freestanding (-101)-oriented monoclinic Hf0.5Zr0.5O2 (P21/c) thin film with a thickness of 6 cation layers, bare, with alternating planes of hafnium and zirconium by HSE06 on r2SCAN+rVV10 geometries (remark: this method missed its lab check; the k-mesh can miss a band edge) => ionization energy (IE) from the bulk VBM to the mean vacuum level of the two faces 7.46 eV
freestanding (010)-oriented monoclinic HfO2 (P21/c) thin film with a thickness of 6 cation layers, 1 H2O adsorbed on each surface per 26 Å² cell by r2SCAN+rVV10 (remark: the same calculation in HSE06 missed its lab check; sensitive to the arrangement of H; the k-mesh can miss a band edge) => depth of the bulk valence band maximum below the higher of the two surface vacuum levels 7.12 eV, ionization energy from the bulk VBM at the surface with the lower vacuum level 6.82 eV